With HSE06 on r²SCAN geometries, we obtain for a Ga atom (bonded to 4 O; 3.61 Å from the defect) at an O vacancy holding one H (charge +1; as H on metal; the missing O was bonded to 2 In, 1 Ga and 1 Zn; nearest metals In at 2.1 Å, Zn at 2.2 Å, Ga at 2.2 Å, In at 2.8 Å and Ga at 3.3 Å) in amorphous phase of InGaZnO₄ (3 K/ps quench) (remark: such values missed their lab check; a learned potential made the glass; includes a lasting rearrangement of the glass) a quadrupole coupling C_Q of ⁷¹Ga of 22.2 MHz.